Calculated properties

r²SCAN run on Mg5SnTe3 [R3m, #160] finished: net moment = 0.0 μB per atom
GGA-PBE run on Ce2Co3Si [R-3m] finished: net moment = 0.0 μB per atom
r2SCAN+rVV10 run on Sr(OH)2 [Imm2] finished: net moment = 0.0 μB per atom
GGA-PBE run on MgBrF5 [Imma, #74] finished: net moment = 0.0 μB per atom
r²SCAN run on Ti2TaCo6Ge3 [P-3m1, #164] finished: net moment = 0.6 μB per atom
r²SCAN run on Pt2SnSi [Pmmn, #59] finished: net moment = 0.0 μB per atom
r²SCAN run on Na4Si5N8 [Pba2, #32] finished: net moment = 0.0 μB per atom
r2SCAN+rVV10 run on Th2ScH6 [P-3m1, #164] finished: net moment = 0.0 μB per atom
r2SCAN+rVV10 run on Ru2Br5Cl13 [P1, #1] (remark: the magnetic order is undecided) finished: net moment = 0.2 μB per atom
r2SCAN+D4 run on (C2NCl3)2(Cl2) [C2/m, #12] finished: net moment = 0.0 μB per atom
HSE run on Cs2HfF6 [Fm-3m, #225] finished: net moment = 0.0 μB per atom
rev-vdW-DF2 run on CdI2-type TiBr2 [P-3m1] finished: net moment = 0.0 μB per atom
r2SCAN+U run on NaFeF4 [R-3] (remark: the magnetic order is undecided) finished: net moment = 0.0 μB per atom
r2SCAN+rVV10 run on NaLi4BaSb3 [P4/mmm, #123] finished: net moment = 0.0 μB per atom
GGA-PBE run on KMnAlH7 [Cmme, #67] finished: net moment = 0.0 μB per atom
r2SCAN+rVV10 run on ZnAl4TcS8 [R-3m, #166] finished: net moment = 0.1 μB per atom